First-principles data

crystal, space group, method, result
Ge3As2Te6, "R-3m, rhombohedral", r²SCAN+rVV10, layer electron affinity 4.27 eV; layer thickness between outermost nuclei 17.21 Å; layer strain when freed -0.3 %; layer spacing in the crystal 20.18 Å; shortest contact between layers 3.84 Å
PtSe2, P-3m1, r²SCAN+rVV10, layer electron affinity 4.39 eV; layer thickness between outermost nuclei 2.65 Å; layer strain when freed -1.2 %; layer spacing in the crystal 5.27 Å; shortest contact between layers 3.43 Å
InTe, "R3m, rhombohedral", r²SCAN+rVV10, layer electron affinity 3.73 eV; layer thickness between outermost nuclei 5.55 Å; layer strain when freed -0.3 %; layer spacing in the crystal 8.89 Å; shortest contact between layers 4.17 Å
NiPS3, "R-3, rhombohedral", r²SCAN+rVV10, layer electron affinity 4.59 eV; layer thickness between outermost nuclei 3.06 Å; layer strain when freed 0.0 %; layer spacing in the crystal 6.34 Å; shortest contact between layers 3.80 Å
KS6Br, P-1, r²SCAN+rVV10, layer electron affinity 3.51 eV; layer thickness between outermost nuclei 8.69 Å; layer spacing in the crystal 11.54 Å; shortest contact between layers 3.54 Å
CaB5O8(OH)·H2O, "P21/c, monoclinic", r²SCAN+rVV10, layer electron affinity 1.26 eV; layer thickness between outermost nuclei 11.33 Å; layer spacing in the crystal 9.68 Å; shortest contact between layers 1.77 Å
FeWCl5, C2/c, r²SCAN+U+rVV10, layer electron affinity 3.93 eV; layer thickness between outermost nuclei 2.90 Å; layer strain when freed 0.0 %; layer spacing in the crystal 5.82 Å; shortest contact between layers 3.62 Å
Ca(NH2SO3)2·4H2O, C2/c, r²SCAN+rVV10, layer electron affinity 0.86 eV; layer thickness between outermost nuclei 5.57 Å; layer spacing in the crystal 5.56 Å; shortest contact between layers 1.80 Å
Hg2P2Se6, C2/c, r²SCAN+rVV10, layer electron affinity 4.18 eV; layer thickness between outermost nuclei 4.23 Å; layer spacing in the crystal 6.77 Å; shortest contact between layers 3.74 Å
CrGeS3, "P21/m, monoclinic", r²SCAN+rVV10, layer electron affinity 5.42 eV; layer thickness between outermost nuclei 5.74 Å; layer strain when freed 0.0 %; layer spacing in the crystal 8.70 Å; shortest contact between layers 3.68 Å
Sb, "Cmce, orthorhombic", r²SCAN+rVV10, layer electron affinity 3.73 eV; layer thickness between outermost nuclei 2.78 Å; layer spacing in the crystal 6.16 Å; shortest contact between layers 4.00 Å
Al2Se5, "C2/m, monoclinic", r²SCAN+rVV10, layer electron affinity 3.89 eV; layer thickness between outermost nuclei 3.56 Å; layer spacing in the crystal 6.32 Å; shortest contact between layers 3.80 Å
Bi2BaF12, "P-1, triclinic", r²SCAN+rVV10, layer electron affinity 7.33 eV; layer thickness between outermost nuclei 8.24 Å; layer spacing in the crystal 8.79 Å; shortest contact between layers 2.73 Å
Ac2PbI2, "R-3m, rhombohedral", r²SCAN+rVV10, layer electron affinity 3.83 eV; layer thickness between outermost nuclei 7.72 Å; layer strain when freed 0.0 %; layer spacing in the crystal 10.95 Å; shortest contact between layers 4.28 Å
MoTaS4, "Pm, monoclinic", r²SCAN+rVV10, layer electron affinity 6.00 eV; layer thickness between outermost nuclei 3.12 Å; layer strain when freed 0.0 %; layer spacing in the crystal 6.08 Å; shortest contact between layers 3.52 Å
Ag2CeI8, "C2/m, monoclinic", r²SCAN+rVV10, layer electron affinity 5.72 eV; layer thickness between outermost nuclei 4.50 Å; layer spacing in the crystal 5.80 Å; shortest contact between layers 4.08 Å
TeSe2, "R-3m, rhombohedral", r²SCAN+rVV10, layer electron affinity 5.06 eV; layer thickness between outermost nuclei 3.32 Å; layer strain when freed -0.2 %; layer spacing in the crystal 6.18 Å; shortest contact between layers 3.64 Å
ScCe2I6, "C2/m, monoclinic", r²SCAN+rVV10, layer electron affinity 3.67 eV; layer net moment 5 μB per formula unit; layer thickness between outermost nuclei 4.65 Å; layer strain when freed 0.0 %; layer spacing in the crystal 7.47 Å; shortest contact between layers 4.12 Å
SbS2, "C2/m, monoclinic", r²SCAN+rVV10, layer electron affinity 3.36 eV; layer thickness between outermost nuclei 2.41 Å; layer spacing in the crystal 5.20 Å; shortest contact between layers 3.42 Å
PdTeO3, "P21/m, monoclinic", r²SCAN+rVV10, layer electron affinity 3.46 eV; layer thickness between outermost nuclei 4.33 Å; layer spacing in the crystal 6.24 Å; shortest contact between layers 2.70 Å
C14H14Cl2N4Pb, "P2/c, monoclinic", r²SCAN+rVV10, layer electron affinity 3.99 eV; layer thickness between outermost nuclei 5.90 Å; layer spacing in the crystal 6.37 Å; shortest contact between layers 2.56 Å
PbO, "Aem2, orthorhombic", r²SCAN+rVV10, layer electron affinity 2.16 eV; layer thickness between outermost nuclei 2.77 Å; layer strain when freed 0.0 %; layer spacing in the crystal 6.06 Å; shortest contact between layers 3.87 Å
PdLi2Br6, "P-31m, trigonal", r²SCAN+rVV10, layer electron affinity 5.90 eV; layer thickness between outermost nuclei 2.91 Å; layer strain when freed 0.2 %; layer spacing in the crystal 6.25 Å; shortest contact between layers 3.90 Å
FePd2Se6, C2/m, r²SCAN+rVV10, layer electron affinity 5.05 eV; layer thickness between outermost nuclei 2.71 Å; layer spacing in the crystal 5.61 Å; shortest contact between layers 3.54 Å